Computed values

[r2SCAN+D3(BJ)] Sb₄Se₄BrCl₃ [Cm]: mean distance from Cl to its 3 nearest neighbours = 2.883 Å, mean distance from Br to its 3 nearest neighbours = 3.012 Å
[rVV10] Sr₄BrCl₃I₄ [P1]: mean distance from Cl to its 3 nearest neighbours = 2.905 Å
[r2SCAN+D3(BJ)] Y₄Ge₂Br₃Cl [Cm]: mean distance from Cl to its 3 nearest neighbours = 2.818 Å, mean distance from Br to its 3 nearest neighbours = 2.949 Å
[r2SCAN+D3(BJ)] Ca₂O₂BrCl [C2/m]: mean distance from Cl to its 3 nearest neighbours = 2.714 Å, mean distance from Br to its 3 nearest neighbours = 2.866 Å